First-principles data

Crystal; Symmetry; Method; Equilibrium volume V_0 from ML force field relaxation only (no DFT relaxation) [Å3/atom]; MLFF formation energy E_form of the MLFF-optimised structure without DFT re-optimisation [eV per atom]; MLIP energy above competing phases (MLIP-relaxed structure, no DFT relaxation) [meV per atom]
LiBC; Cmcm, no. 63; a learned potential, on a structure that the potential relaxed and DFT didn't; 7.65; -0.363; 106
cesium silver iodide CsAgI2; Cmcm, no. 63; a learned potential, on a structure that the potential relaxed and DFT didn't; 39.13; -1.048; 9
ScAl3O6; R-3c; a learned potential, on a structure that the potential relaxed and DFT didn't; 9.22; -3.525; 88
niobium silicide Nb6Si; P4/nbm, no. 125; a learned potential, on a structure that the potential relaxed and DFT didn't; 17.74; 0.028; 301